[LAK on r²SCAN geometries] InGaZnO4 (amorphous), Ga atom (with a share of the trapped electrons; neighbours O at 1.84, 1.84 and 1.94 Å; nearest metal Ga at 2.60 Å; 2.92 Å from the defect) at an O vacancy holding one H (charge -1; as H on metal; the missing O was bonded to 1 In, 1 Ga and 1 Zn; nearest metals Zn at 2.0 Å, In at 2.1 Å, Ga at 2.2 Å, Ga at 2.6 Å and Ga at 2.9 Å) (remark: such values missed their lab check; a learned potential made the glass; it may ionize in a larger cell; metals trap two of the electrons, and in HSE06 such forms are almost never as stable as charge +1): C_Q (e²qQ/h) of ⁷¹Ga = 26.6 MHz, asymmetry parameter of the nuclear quadrupole interaction = 0.79
[LAK on r²SCAN geometries] amorphous Ga2O3, Ga atom (bonded to 4 O; 3.56 Å from the defect) at interstitial H (charge +1; as a hydroxyl; nearest metals Ga at 2.5 Å, Ga at 2.7 Å, Ga at 2.8 Å, Ga at 2.8 Å and Ga at 2.8 Å) (remark: such values missed their lab check; a learned potential made the glass): C_Q (e²qQ/h) of ⁷¹Ga = -11.5 MHz
[LAK on r²SCAN geometries] amorphous In-Ga oxide (In:Ga = 1:1), Ga atom (bonded to 5 O; 2.33 Å from the defect) at interstitial H (charge -1; as a hydroxyl; nearest metals Ga at 2.3 Å, In at 2.5 Å, In at 2.7 Å, In at 2.7 Å and In at 2.9 Å) (remark: such values missed their lab check; a learned potential made the glass; metals trap two of the electrons, and in HSE06 such forms are almost never as stable as charge +1): C_Q (e²qQ/h) of ⁷¹Ga = -17.0 MHz